{"compound": "Fr2NiF4", "space_group": "No. 139", "method": "HSE06", "max. abs. magnetic moment per Ni atom (within atomic spheres) [μB]": 1.74}
{"compound": "SrMgNi", "space_group": "No. 71", "method": "r2SCAN", "volume-normalised absorption cross-section of a small spherical particle in water over 400–700 nm [μm²/μm³]": 26, "volume-normalised absorption cross-section of a small spherical particle in water over 700–1350 nm [μm²/μm³]": 5.8}
{"compound": "CeP2S6", "space_group": "No. 84", "method": "r²SCAN+rVV10", "average electron effective mass [m₀]": 47.00}
{"compound": "KAs4O6Br", "space_group": "No. 191", "method": "r²SCAN+rVV10 shifted to the HSE06 gap", "RI at 589 nm (polarization ⊥ c)": 2.06, "c-axis refractive index at 589 nm": 1.89}
{"compound": "Sc4SnN3", "space_group": "No. 194", "method": "r2SCAN", "N 2p orbital occupancy per atom": 4.2, "occupied N 2p band center relative to the Fermi level [eV]": -4.16}
{"compound": "Ca3SbBr3", "space_group": "No. 221", "method": "r²SCAN+rVV10", "minimum calcium–bromine bond distance d_min [Å]": 3.03, "minimum calcium–antimony bond distance d_min [Å]": 3.03}
{"compound": "Au6In3Al", "space_group": "P21/m", "method": "r2SCAN", "mean atomic volume [Å^3/atom]": 20.0}
{"compound": "Zr4SiSb7", "space_group": "No. 6", "method": "r2SCAN", "electronic density of states N(EF) with SO coupling [per eV per atom]": 0.25}